Calculated properties

With DFT-r2SCAN, we obtain for Cd3Hg9S10Se2 [Pm] an energy of mixing from Cd6S5Se and Hg6S5Se in the R3m structure of 1.588 meV/atom.
Calculations on ScAlTa2O8 [No. 65] with SOGGA yield a hole mass (harmonic mean over directions) of 1.945 m_e.
With optPBE-vdW, we obtain for NpCuPO [P4/nmm] a magnetic moment of 0.8 μB/atom.
With B1WC, we obtain for H4CuBO4Cl [P4/n] a calculated widest gap near the Fermi level of 2.638 eV, a calculated gap between filled and empty levels of 2.622 eV and a largest spin moment on one atom of 0.746 μB.